Calculated properties

| crystal | symmetry | theory | cell volume per atom [Å^3/atom] |
|---|---|---|---|
| monoclinic Hg<sub>6</sub>CdSeTe<sub>2</sub>S<sub>4</sub> | #8 | HSE | 28.8 |
| tetragonal GaPtSi | #129 | r2SCAN+rVV10 | 16.5 |